Calculated properties

Crystal	Space group	Theory	Shear modulus (Hill average) [GPa]	Young's modulus (Hill average) [GPa]	Poisson's ratio (Hill average)	Vickers hardness (empirical estimate) [GPa]	Longitudinal speed of sound in a polycrystal [km/s]
ordered In0.8Al0.2P0.2As0.8	Imm2	DFT-PBEsol	29.88	77.05	0.289	4.513	4.431